According to r2SCAN, a Cu_i center in rhombohedral Al4Hf2C5 (R-3m) has a single-atom copper binding energy in the host of -1.68 eV, a volume change on inserting one Cu atom of 7.3 Å³ and a change in the cell's net magnetic moment due to a single copper interstitial of 0.00 μB.

At the r2SCAN level, a Cu_i center in orthorhombic Zr2HfN4 (Cmcm) (remark: may include the filling of a band) shows a single-atom copper binding energy in the host of -1.27 eV.

At the r2SCAN+rVV10 level, interstitial Cu in Mg3ZnTe4 (P-43m) shows a single-atom copper binding energy in the host of -2.29 eV, a volume change on inserting one Cu atom of 4.9 Å³ and a change in the cell's net magnetic moment due to a single copper interstitial of 1 μB.

According to r2SCAN, a Cu_i center in bixbyite In2O3 (Ia-3) (remark: may include the filling of a band) has a single-atom copper binding energy in the host of -2.75 eV.

At the r2SCAN level, a Cu_i center in monoclinic HfSi2O6 (C2/c) shows a single-atom copper binding energy in the host of -3.79 eV, a volume change on inserting one Cu atom of 5.0 Å³ and a change in the cell's net magnetic moment due to a single copper interstitial of 1 μB.

At the r2SCAN level, a Cu_i center in tetragonal In2Mg6N (P4/mmm) shows a single-atom copper binding energy in the host of -1.41 eV, a volume change on inserting one Cu atom of 19.8 Å³ and a change in the cell's net magnetic moment due to a single copper interstitial of 0.00 μB.

According to r2SCAN, a Cu_i center in AlHf2N MAX phase has a single-atom copper binding energy in the host of 0.13 eV, a volume change on inserting one Cu atom of 6.6 Å³ and a change in the cell's net magnetic moment due to a single copper interstitial of 0.00 μB.

According to r2SCAN, a Cu_i center in tetragonal ordered Ge0.5Si0.5S2 (I-4) (remark: may include the filling of a band) has a single-atom copper binding energy in the host of -1.20 eV.